Simulation summary

compound; space group; functional; average Bader volume per Sr atom [Å3]; average Bader volume per Pd atom [Å3]; average Bader volume per Ag atom [Å3]
Ag9Pd2Sr3; Immm, orthorhombic; r²SCAN; 19.2; 21.7; 23.0